| crystal | space group | case | method | remark | ω_max(Γ) [cm⁻¹] |
|---|---|---|---|---|---|
| GeSi11C2 | R3m | - | r²SCAN | without LO-TO splitting | 738 |
| Ga₂AlSb₃ | I4̄m2 | +2.4% uniaxial strain along [100] | r²SCAN | without LO-TO splitting | 327 |
| CaCd₂ZnS₄ | R3m | on the lattice of CaCd2ZnSe4 | HISS | without LO-TO splitting | 305 |
| Co₆Zn₃Si₂Ge | Cmmm | +2% biaxial strain in the (001) plane, other dimensions held | SevenNet-0 (machine-learned potential) | without LO-TO splitting | 321 |